Calculated properties

GGA-PBE predicts that Sc2InAl3N6 in P3m1 has a volume of 12.8 Å³ per atom.
HSE predicts that a Sn2GeSi(11-20) slab in R3m (d_slab = 4.3 Å, hydrogen termination) has an electron affinity of 2.90 eV.
Measurements on NaOH (Cmcm) find a density of 2.03 g/cm³. r²SCAN predicts that monoclinic caustic soda in P21/m has a lattice constant a of 3.382 Å, a lattice constant b of 3.371 Å, a lattice constant c of 5.743 Å, a density of 2.115 g/cm³, a mean distance to the nearest neighbour of 1.403 Å and a β of the conventional cell of 106.4 °.
As measured, the (001) surface of MgO (Fm-3m) has a surface energy of 1.2 J/m² ((001) face, extrapolated to 0 K, cleavage or contact angle). SevenNet-l3i5+D3(BJ) (machine-learned potential) predicts that a rock-salt magnesium monoxide(001) slab (8.3 Å slab) has a surface energy of 1.34 J/m².
r²SCAN gives an antimony-for-selenium substitution in MoSeTe in P-3m1 (substitution level 1/8) (remark: doubtful: it includes the strain energy of another functional's geometry) a substitution energy of 1.81 eV.
GGA-PBEsol gives VTiGe2Si2 in C2 a density of states within about 0.2 eV of the Fermi level of 0.356 states/eV per atom.
LDA gives a 2D form of GaInSe2 in P63mc (3-layer slab) a theoretical band gap of 0.76 eV.
GGA-PBEsol gives Al2PAs in R3m a transverse speed of sound in a polycrystal of 3.719 km/s and an elastic Debye temperature of 441.9 K.
SevenNet-0+D3(BJ) (machine-learned potential) predicts that Ga2In3Sb5 in C2 has a bulk modulus of 42 GPa.
PBEsol+D3(BJ) predicts that a cubic potassium tetrahydridoborate(110) slab in F-43m (9.4 Å slab) has an electron affinity of 1.15 eV.
MACE-MPA-0 (machine-learned potential) gives ScInGe2O7 in C2 an energy of formation of -2.24 eV per atom.
r²SCAN gives the (100) surface of TiW in Cmmm (11.0 Å film) (remark: doubtful: it includes the strain energy of another functional's geometry) a surface energy of 2.81 J/m².